Computed values

When NiRuMo2Si2 (space group R3m) is calculated with PBEsol+DMFT, the highest long-lived on-site d-electron moment in the paramagnetic (PM) phase is 0.474 Bohr magnetons and the instantaneous d-shell moment (maximum over sites) is 1.846 Bohr magnetons. We ran PBEsol+DMFT on a copper atom occupying a cobalt lattice site (Cu(Co)) in AlCo2Mn (space group Fm-3m) (doped with 6.25% copper) and found that its highest long-lived on-site d-electron moment in the paramagnetic (PM) phase is 3.234 Bohr magnetons and its instantaneous d-shell moment (maximum over sites) is 3.454 Bohr magnetons. We ran PBEsol+DMFT on a neutral oxygen vacancy (V(O)) (next to 4 Cr) in CaTi2O4-type Cr2MgO4 (42-atom supercell) (remark: not the ground state) and found that its highest long-lived on-site d-electron moment in the paramagnetic (PM) phase is 3.102 Bohr magnetons and its instantaneous d-shell moment (maximum over sites) is 3.268 Bohr magnetons. We ran PBEsol+DMFT on a niobium atom occupying a cadmium lattice site (Nb(Cd)) in wurtzite CdSe (doped with 12.5% niobium) and found that its highest long-lived on-site d-electron moment in the paramagnetic (PM) phase is 2.288 Bohr magnetons and its instantaneous d-shell moment (maximum over sites) is 2.594 Bohr magnetons. When a film with its surfaces parallel to the (001) planes of MgCaS2 (slab thickness of about 8 Å, indexed in the ordered cell, Mg atoms nearest the surface replaced with Mn) is calculated with PBEsol+DMFT, the highest long-lived on-site d-electron moment in the paramagnetic (PM) phase is 4.773 Bohr magnetons and the instantaneous d-shell moment (maximum over sites) is 4.796 Bohr magnetons. We ran PBEsol+DMFT on Ruddlesden–Popper V2Sr3O7 (space group I4/mmm) and found that its highest long-lived on-site d-electron moment in the paramagnetic (PM) phase is 0.446 Bohr magnetons, its instantaneous d-shell moment (maximum over sites) is 1.574 Bohr magnetons and its quasiparticle mass enhancement is 1.695. When MoW5V6 (space group Immm) is calculated with PBEsol+DMFT, the highest long-lived on-site d-electron moment in the paramagnetic (PM) phase is 0.126 Bohr magnetons, the instantaneous d-shell moment (maximum over sites) is 1.789 Bohr magnetons and the quasiparticle mass enhancement is 1.121. When a phosphorus atom occupying a sulfur lattice site (P(S)) in CoTeS2 (space group R-3m) (doped with 12.5% phosphorus) is calculated with PBEsol+DMFT, the highest long-lived on-site d-electron moment in the paramagnetic (PM) phase is 0.093 Bohr magnetons and the instantaneous d-shell moment (maximum over sites) is 1.302 Bohr magnetons. We ran PBEsol+DMFT on Al4CuRh3 (space group Pmmm) and found that its highest long-lived on-site d-electron moment in the paramagnetic (PM) phase is 0.077 Bohr magnetons and its instantaneous d-shell moment (maximum over sites) is 1.111 Bohr magnetons. When NiTa (001) (space group P4/nmm) (5.8 Å thick film) is calculated with PBEsol+DMFT, the highest long-lived on-site d-electron moment in the paramagnetic (PM) phase is 0.054 Bohr magnetons, the instantaneous d-shell moment (maximum over sites) is 1.061 Bohr magnetons and the quasiparticle mass enhancement is 1.074. When Ru2As3P (space group Pm) is calculated with PBEsol+DMFT, the highest long-lived on-site d-electron moment in the paramagnetic (PM) phase is 0.041 Bohr magnetons and the instantaneous d-shell moment (maximum over sites) is 1.398 Bohr magnetons. When Mn2SbVO6 (010) (space group P21/c) (5.4 Å thick film) is calculated with PBEsol+DMFT (remark: not the ground state), the highest long-lived on-site d-electron moment in the paramagnetic (PM) phase is 4.836 Bohr magnetons and the instantaneous d-shell moment (maximum over sites) is 4.853 Bohr magnetons. When NbSeI3 (space group C2/c) is calculated with PBEsol+DMFT, the highest long-lived on-site d-electron moment in the paramagnetic (PM) phase is 0.017 Bohr magnetons and the instantaneous d-shell moment (maximum over sites) is 1.640 Bohr magnetons. When CuNiCo4 (space group R3) is calculated with PBEsol+DMFT, the highest long-lived on-site d-electron moment in the paramagnetic (PM) phase is 1.043 Bohr magnetons and the instantaneous d-shell moment (maximum over sites) is 1.670 Bohr magnetons. We ran PBEsol+DMFT on Ru substituting for Al in Fe3Al (space group Fm-3m) (1 in 8) and found that its highest long-lived on-site d-electron moment in the paramagnetic (PM) phase is 2.252 Bohr magnetons and its instantaneous d-shell moment (maximum over sites) is 2.562 Bohr magnetons. When a neutral tantalum vacancy (V(Ta)) in MoTaS4 (space group P1) (36-atom supercell) is calculated with PBEsol+DMFT, the highest long-lived on-site d-electron moment in the paramagnetic (PM) phase is 0.173 Bohr magnetons and the instantaneous d-shell moment (maximum over sites) is 1.747 Bohr magnetons.